Compound, Space group, Functional, Result
hexagonal RbZnSb, P-6m2, r²SCAN, mean phonon thermal conductivity κ_ph at a temperature of 300 K 3.022 W/mK; lattice thermal conductivity perpendicular to the c axis at 300 K 3.910 W/mK; lattice thermal conductivity in the c direction at 300 K 1.246 W/mK; Tr(κ_L)/3 at 300 K with zero isotopic mass variance 3.088 W/mK
trigonal Mg3Zn3SeTe5, P3m1, PET-MAD-S 1.6 (machine-learned potential), mean phonon thermal conductivity κ_ph at a temperature of 300 K 5.518 W/mK; lattice thermal conductivity perpendicular to the c axis at 300 K 5.853 W/mK; lattice thermal conductivity in the c direction at 300 K 4.848 W/mK; Tr(κ_L)/3 at 300 K with zero isotopic mass variance 5.680 W/mK
tetragonal silver aluminium telluride (AgAlTe2), I-42d, PET-MAD-S 1.6+D3(BJ) (machine-learned potential), mean phonon thermal conductivity κ_ph at a temperature of 300 K 2.149 W/mK; lattice thermal conductivity perpendicular to the c axis at 300 K 2.223 W/mK; lattice thermal conductivity in the c direction at 300 K 2.000 W/mK; Tr(κ_L)/3 at 300 K with zero isotopic mass variance 2.162 W/mK
rock-salt barium sulphide, Fm-3m, GGA-PBEsol, mean phonon thermal conductivity κ_ph at a temperature of 300 K 7.420 W/mK; Tr(κ_L)/3 at 300 K with zero isotopic mass variance 7.459 W/mK